1. Sr2LaO3 (R-3m): DFT (r2SCAN) crystal density 5.11 g cm⁻³, ΔE vs. competing phases 74 meV/atom, E_coh per atom 5.62 eV/atom, density of states at the Fermi energy 0.17 per eV per atom
2. Cr1 Ni2 Se3 (#59): r2SCAN+rVV10 ΔEf -0.4 eV/atom
3. Mg2 O4 Si1 (#113): DFT (r2SCAN) rigidity modulus 36 GPa, Young's modulus (Y) 96 GPa; vs experiment: Mg2 O4 Si1 (orthorhombic, Pnma): Young's modulus 201 GPa (293 K, polycrystal average from single-crystal data); Mg2 O4 Si1 (β): shear modulus 114 GPa (298 K, Voigt-Reuss-Hill average)
4. ThGe (Fm-3m): r2SCAN+rVV10, for its lowest face γs 1.11 J/m2, workfunction ϕ 3.96 eV
5. Co3 Ir5 Ni1 Pt1 (#6): DFT (r2SCAN) maximum local magnetic moment 2.14 μ_B, saturation magnetization 0.79 T, absolute spin polarisation at the Fermi level 16 %, energy of the lowest non-ferromagnetic order relative to the ferromagnetic state 7 meV per magnetic atom
6. Cl6 Cu1 Fe2 (#9): r2SCAN+U+rVV10 bulk elastic modulus 14 GPa
7. VF2 (P42/mnm): r2SCAN+U bulk elastic modulus 106 GPa
8. Cs4Sb2I3Cl9 (P4mm), (110) surface: DFT (r2SCAN) surface formation energy 0.2 J/m2
9. Mg2 Mo3 Na3 O8 (#199): r2SCAN+U ΔEf -2.1 eV/atom
10. Au1 Cr1 F3 (#1): r2SCAN+U crystal density 7.71 g cm⁻³, ΔE vs. competing phases 67 meV/atom, density of states at the Fermi energy 0.07 per eV per atom
11. As2 Hg1 Sn1 (#122): DFT (r2SCAN) rigidity modulus 26 GPa, Young's modulus (Y) 66 GPa
12. La1 O5 Ti1 Y1 (#62): DFT (r2SCAN) crystal density 5.12 g cm⁻³, ΔE vs. competing phases 13 meV/atom, E_coh per atom 7.07 eV/atom
13. Ag1 In1 Se4 Zn2 (#82): hybrid DFT (HSE06) calculated minimum direct energy gap 1.44 eV
14. Mn3Os3Ga2 (P-4m2): DFT (r2SCAN) (remark: the magnetic order is undecided) net magnetic moment μ 0.0 μ_B/atom
15. Al1 Fe1 Sb1 (#46): r2SCAN+rVV10 cell volume per atom 16 Å³/atom
16. Au3IrOF4 (P-1): DFT (r2SCAN) maximum local magnetic moment 0.30 μ_B, saturation magnetization 0.00 T, absolute spin polarisation at the Fermi level 15 %
17. Ca2 Fe1 Nb1 O6 (#15): hybrid DFT (HSE06) calculated minimum direct energy gap 2.94 eV
18. Mn2 Nb1 Sn1 (#225): DFT (r2SCAN) density of states at the Fermi energy 0.394 per eV per atom
19. Y2O3 (P42/mcm): DFT (r2SCAN) ΔEf -3.5 eV/atom; vs experiment: Y2O3 (Ia-3): formation enthalpy -1905.3 kJ/mol (298 K)
20. Al1 Mo1 O7 P1 (#14): r2SCAN+rVV10 crystal density 3.21 g cm⁻³, ΔE vs. competing phases 44 meV/atom, E_coh per atom 5.85 eV/atom
21. Hf1 Nb2 O7 (#52): r2SCAN+rVV10 ΔEf -3.2 eV/atom
22. Ag2 Ge1 Hg2 O5 (#5): r2SCAN+rVV10 ΔEf -0.7 eV/atom
23. P5 Th6 (#12), spin-unpolarized: hybrid DFT (HSE06) cell volume per atom 27 Å³/atom
24. Be1 Mo1 O4 (#82): hybrid DFT (HSE06) calculated bandgap 5.5 eV